Computed values

GW (G0W0@PBE) gives TaNbO5 (space group Pm) a calculated bandgap energy of 2.97 eV.